{"formula": "TiVTe4", "sg": "P2/m", "case": "sheet, 2 layers", "xc": "LDA", "density of states within about 0.2 eV of the Fermi energy [states/eV per atom]": 0.680, "near-EF spin polarization [%]": 30.77, "max. atomic spin moment ms [μB]": 0.831}
{"formula": "ZrSnSe₄", "sg": "P2/m", "case": "freestanding sheet, 2 layers", "xc": "LDA", "density of states within about 0.2 eV of the Fermi energy [states/eV per atom]": 0.277}
{"formula": "purple plague (Al2Au)", "sg": "Fm-3m", "case": "(111) surface, 6.9 Å film", "xc": "LDA", "density of states within about 0.2 eV of the Fermi energy [states/eV per atom]": 0.610}
{"formula": "Ta₂VC₃(110) surface", "sg": "I4/mmm", "case": "4.4 Å film", "xc": "PBE", "remark": "doubtful: the k-mesh, or the interpolation on it, may be too coarse", "density of states within about 0.2 eV of the Fermi energy [states/eV per atom]": 0.449}
{"formula": "SnCSi₆(112̄0) surface", "sg": "R3m", "case": "11.3 Å film", "xc": "PBEsol", "density of states within about 0.2 eV of the Fermi energy [states/eV per atom]": 0.280}
{"formula": "PdNiGeSi(110) surface", "sg": "Pmm2", "case": "9.3 Å film", "xc": "PBE", "density of states within about 0.2 eV of the Fermi energy [states/eV per atom]": 0.274}
{"formula": "ordered Hf₀.₅Ti₁.₅N(010) surface", "sg": "Amm2", "case": "3.5 Å film", "xc": "rev-vdW-DF2", "density of states within about 0.2 eV of the Fermi energy [states/eV per atom]": 0.839}
{"formula": "rocksalt InN(001) surface", "case": "9.3 Å film", "xc": "PBEsol", "density of states within about 0.2 eV of the Fermi energy [states/eV per atom]": 0.160}
{"formula": "TiNbC₂(101̄0) surface", "sg": "R3̄m", "case": "3.6 Å film", "xc": "LDA", "density of states within about 0.2 eV of the Fermi energy [states/eV per atom]": 0.385}
{"formula": "TiSbSe₂Te₂", "sg": "Pm", "xc": "PBE+D3(BJ)", "density of states within about 0.2 eV of the Fermi energy [states/eV per atom]": 0.377}
{"formula": "EuO", "case": "(110)-cut slab, about 9 Å thick, with Ce for the outermost Eu", "xc": "r²SCAN", "density of states within about 0.2 eV of the Fermi energy [states/eV per atom]": 0.744, "near-EF spin polarization [%]": 75.56, "max. atomic spin moment ms [μB]": 6.668}
{"formula": "TiSi₂", "case": "(100)-cut slab, about 7 Å thick, with Ta for the outermost Ti", "xc": "WC", "density of states within about 0.2 eV of the Fermi energy [states/eV per atom]": 0.625}
{"formula": "Rh", "case": "(111) film, about 11 Å thick", "xc": "SCAN", "density of states within about 0.2 eV of the Fermi energy [states/eV per atom]": 1.433}
{"formula": "Ag₃Pt(111) surface", "sg": "Pm3̄m", "case": "6.9 Å film", "xc": "PBEsol", "remark": "doubtful", "density of states within about 0.2 eV of the Fermi energy [states/eV per atom]": 0.194}
{"formula": "AuCu₂Sn₃(110) surface", "sg": "C2/m", "case": "8.2 Å film", "xc": "PBEsol", "density of states within about 0.2 eV of the Fermi energy [states/eV per atom]": 0.464}
{"formula": "fluorite-type CoSi₂(111) surface", "case": "9.3 Å film", "xc": "PBE", "density of states within about 0.2 eV of the Fermi energy [states/eV per atom]": 0.715}
{"formula": "RhIrO₄(100) surface", "sg": "Cmmm", "case": "9.6 Å film", "xc": "PBE", "density of states within about 0.2 eV of the Fermi energy [states/eV per atom]": 0.727}
{"formula": "NbVP2", "sg": "Imm2", "case": "(010) surface, 4.9 Å film", "xc": "PBE", "density of states within about 0.2 eV of the Fermi energy [states/eV per atom]": 0.963}
{"formula": "delta-TiN(001) surface", "case": "4.2 Å film", "xc": "LDA", "density of states within about 0.2 eV of the Fermi energy [states/eV per atom]": 0.507}
{"formula": "Ag₃Zn(111) surface", "sg": "Pm3̄m", "case": "9.2 Å film", "xc": "PBE", "remark": "doubtful", "density of states within about 0.2 eV of the Fermi energy [states/eV per atom]": 0.342}
{"formula": "CsCl-type ScAl(110) surface", "case": "16.6 Å film", "xc": "WC", "density of states within about 0.2 eV of the Fermi energy [states/eV per atom]": 0.563}
{"formula": "TaTiC₂(110) surface", "sg": "P4/mmm", "case": "6.6 Å film", "xc": "PBEsol", "density of states within about 0.2 eV of the Fermi energy [states/eV per atom]": 0.249}
{"formula": "Cu₃Sn", "sg": "P6₃/mmc", "xc": "r²SCAN", "density of states within about 0.2 eV of the Fermi energy [states/eV per atom]": 0.248}
{"formula": "Ni2Cu3", "sg": "Immm", "xc": "vdW-DF-C09", "remark": "doubtful", "density of states within about 0.2 eV of the Fermi energy [states/eV per atom]": 0.762}